Within a collision-limit estimate on ωB97M-V//PBE0-D3(BJ), the gas-phase reaction TaO(NEtMe)3 → TaO(NEtMe)2 + NEtMe (remark: not checked against measurements) is found to have a log10 of the upper-bound first-order rate constant (s⁻¹) in the high-pressure limit at 200 °C of -21.2, a log10 of the upper-bound first-order rate constant (s⁻¹) in the high-pressure limit at 300 °C of -13.9 and a log10 of the upper-bound first-order rate constant (s⁻¹) in the high-pressure limit at 400 °C of -8.7. Within binary-encounter-Bethe (BEB) theory on Hartree-Fock orbitals with an ωB97M-V threshold, gaseous TeMe2 (name: dimethyltellurium) (remark: not checked against measurements) is found to have an electron-impact total ionization cross section (TICS) at 8 eV of 0.0729 Å², an electron-impact total ionization cross section (TICS) at 10 eV of 0.863 Å², an electron-impact total ionization cross section (TICS) at 12 eV of 1.78 Å², an electron-impact total ionization cross section (TICS) at 15 eV of 3.28 Å², an electron-impact total ionization cross section (TICS) at 20 eV of 5.84 Å² and an electron-impact total ionization cross section (TICS) at 30 eV of 9.18 Å². Within r2SCAN+rVV10, a free-standing (10-10) film of 6 cation layers cut from wurtzite (P63mc) AlN (bare) (remark: not checked against measurements) is found to have a cation Bader charge averaged over cation layer 1 on both sides (layer 1 = outermost) of 2.38 e, a cation Bader charge averaged over cation layer 2 on both sides (layer 1 = outermost) of 2.41 e and a cation Bader charge averaged over cation layer 3 on both sides (layer 1 = outermost) of 2.42 e. a pair of neutral Cl and Sc atoms in vacuum (lowest electronic state found, relative to the separate atoms) was studied in scalar-relativistic Hartree-Fock (remark: not checked against measurements), where its pair interaction energy at an interatomic distance of 0.15 Å equals 12222.4 eV, its pair interaction energy at an interatomic distance of 0.2 Å equals 7024.0 eV, its pair interaction energy at an interatomic distance of 0.25 Å equals 4510.6 eV, its pair interaction energy at an interatomic distance of 0.3 Å equals 3036.0 eV, its pair interaction energy at an interatomic distance of 0.35 Å equals 2077.2 eV and its pair interaction energy at an interatomic distance of 0.4 Å equals 1472.8 eV. Within rev-vdW-DF2, substitutional point defect O_B in an unsupported h-BN monolayer (remark: the same atoms are lower as another defect; such values missed their lab check) is found to have a donor level (+1/0) above E_v of -0.29 eV, an ε(+1/0) vs. vacuum of -6.26 eV, an acceptor level (0/-1) above E_v of 2.67 eV and an ε(0/-1) vs. vacuum of -3.31 eV. the dissociation of adsorbed O2 into 2 O adatoms on Si-terminated tetragonal MoSi2(112) at an initial O coverage of 12.1 nm⁻² (1.24 nm² cell) was studied in harmonic transition-state theory on optB88-vdW//rev-vdW-DF2 (remark: the same calculation in rev-vdW-DF2 missed its lab check on clean surfaces' barriers; the surface itself rearranges; it may split as it lands; the layer has a lower arrangement that the search missed; the layer rearranges into a higher form than its reference, and a lower one may exist; may include a further rebuilding of the surface; the path may rise further; only an estimate, as no saddle converged), where its log10(k_f/s⁻¹) at 200 °C equals 3.7, its log10(k_f/s⁻¹) at 300 °C equals 5.3 and its log10(k_f/s⁻¹) at 400 °C equals 6.5. N on O's site in a stack of amorphous ZrO2 between TiN(001) electrodes (2.1 Å from the electrode's outer plane at interface 1, at a site bonded to 1 Ti + 3 Zr, 8.6×10¹³ per cm²) was studied in r2SCAN (remark: one site in one model; includes another atom's leaving its site; includes a wider rearrangement of the stack; not checked against measurements), where its formation energy at the Fermi energy of the electrode, using N2 and O2 molecules as chemical potential references equals 2.02 eV. Within r2SCAN+rVV10, anti-aligned bilayer SnS2 under interlayer sliding (initial stacking AbC AcB, final stacking AbC BaC) (at -4% biaxial strain, sites lettered from the bottom, anions in capitals) (remark: not checked against measurements) is found to have a lattice parameter fixed to that of the isolated monolayer at the same strain of 3.509 Å, a change in the electrostatic potential jump, upper minus lower vacuum of 4.5 mV, an out-of-plane 2D switchable polarisation (magnitude of ΔP_z/2) of 0.020 pC/m, an E_b of 16.27 meV/Å^2, a sliding activation barrier E_a of 12.84 meV per unit cell and an interlayer sliding barrier per unit area of 1.204 meV/Å^2. Within a collision-limit estimate on ωB97M-V//PBE0-D3(BJ), the gas-phase reaction TaF4(NMe2) → TaF3(NMe2) + F (remark: not checked against measurements) is found to have a log10 of the upper-bound first-order rate constant (s⁻¹) in the high-pressure limit at 200 °C of -47.1, a log10 of the upper-bound first-order rate constant (s⁻¹) in the high-pressure limit at 300 °C of -35.8 and a log10 of the upper-bound first-order rate constant (s⁻¹) in the high-pressure limit at 400 °C of -27.9. An O atom (neighbours Zn at 1.96 Å (which has 4 O), Ga at 2.03 Å (5 O), In at 2.13 Å (5 O), In at 2.29 Å (6 O); 2.71 Å from the defect) at an O vacancy (charge +2; the missing O was bonded to 1 In, 1 Ga and 2 Zn; nearest metals Zn at 2.2 Å, Zn at 2.4 Å, In at 2.4 Å, Ga at 3.0 Å and In at 3.6 Å) in InGaZnO4 with an amorphous structure was studied in HSE06 ΔSCF on r2SCAN geometries (remark: not checked against measurements; a learned potential made the glass; includes a lasting rearrangement of the glass; without the cell's charged background, about 0.2 eV higher per unit of positive charge), where its O 1s core-level binding energy shift relative to the O average in the defect-free film equals 0.14 eV. Within ωB97M-V/SMD//B3LYP-D4, the aqueous cleavage of the Si-O bond of Si(OH)F2-OSiH3 (a cluster model of SiO2) by water (helped by NH4⁺) (3 further explicit waters, etchant at 1 mol/L, associative path) (remark: this method missed its lab check) is found to have a ΔE_el(separated reactants → reactant complex) of -41.7 kJ/mol, a TS1 electronic energy relative to the free reactants (Si-O bond forms) of -30.8 kJ/mol, an electronic energy ΔE of the first intermediate (an adduct) with the separated reactants as zero of -41.0 kJ/mol, an electronic energy change from the isolated reactants to transition state 2 (hydrogen transfer) of -28.7 kJ/mol, an E_elec rel. to isolated reactants (2nd intermediate, adduct) of -41.8 kJ/mol and an electronic energy of TS3 (H transfer) relative to the separated reactants of -17.6 kJ/mol. The reaction O-[C3H9Si]* + RuCpEt(CO)2 → O-Ru(C5H5)(CO)2* + [C3H9Si]Et (RuCpEt(CO)2 = dicarbonyl(cyclopentadienyl)(ethyl)ruthenium) at a full inhibitor layer of (dimethylamino)trimethylsilane (bound by SiMe3(NMe2) + H* → SiC3H9* + C2H7N; 0.7 per nm²) on methylated amorphous SiO2 (a model of SiOCH), with 2.8 Si-CH3 and 1.4 OH per nm² (1.45 nm² cell, gas at 10 Pa) was studied in transition-state theory on HSE06-D3(BJ)//r2SCAN+rVV10 (remark: not checked against measurements; a higher saddle may lie on the way; a spectator ligand has slipped on or left its metal; one patch of a glass that a learned potential made; the slab may have a lower form; with estimated vibrations), where its log10 k_fwd (k_fwd in s⁻¹, adsorbed reactant) at 250 °C equals -23.5. gaseous VH (name: vanadium monohydride) was studied in ωB97M-V//ωB97X-D3(BJ) (remark: not checked against measurements), where its IE_v equals 6.94 eV, its adiabatic IE equals 6.93 eV, its VEA equals 0.54 eV, its electron affinity E(optimized neutral) − E(optimized anion) equals 0.57 eV and its vertical electron detachment energy of the anion equals 0.59 eV. SiI3CH3 adsorbed at the (011) face of PtSi with Si termination (axis convention b < a < c) was studied in rev-vdW-DF2, where its ZPE change on adsorption equals 0.01 eV, its net Bader charge of the adsorbate equals 0.03 e, its work function change upon adsorption at one adsorbate per 1.58 nm² equals -0.55 eV and its maximum harmonic vibrational wavenumber of the adsorbate equals 3039 cm^-1. Within optB88-vdW//rev-vdW-DF2, an adlayer of Cp on Si-terminated TaSi2(10-12) (1.53 nm² cell) (remark: not checked against measurements) is found to have an average formation energy per adsorbate with respect to CH4 and H2 gases, 0.7 adsorbates/nm² of 5.19 eV, an average formation energy per adsorbate with respect to CH4 and H2 gases, 1.3 adsorbates/nm² of 5.26 eV, an average formation energy per adsorbate with respect to CH4 and H2 gases, 2.0 adsorbates/nm² of 5.31 eV, an average formation energy per adsorbate with respect to CH4 and H2 gases, 2.6 adsorbates/nm² of 5.34 eV, an average formation energy per adsorbate with respect to CH4 and H2 gases, 3.3 adsorbates/nm² of 5.47 eV and an average formation energy per adsorbate with respect to CH4 and H2 gases, 3.9 adsorbates/nm² of 5.52 eV. the reaction SiH2N(C(CH3)(NCH3))(CH3)* → Me-amd* + SiH2* on Cu(111) (Me-amd: N,N'-dimethylacetamidinate) was studied in r2SCAN+rVV10//rev-vdW-DF2 (remark: not checked against measurements), where its reaction energy relative to isolated adsorbed species, without coadsorbate interactions equals 0.43 eV.